Simulation summary

r²SCAN predicts that ZnSr₃RbPAs₂ in Pmm2, #25 has a theoretical density of 3.423 g/cm^3, an avg. NN distance rNN of 2.993 Å, a unit-cell parameter a of 4.572 Å, a b lattice parameter of 5.511 Å, a cell parameter along the c axis of 11.45 Å and an average nearest-neighbor distance at the 4-coordinate Sr site of 3.053 Å.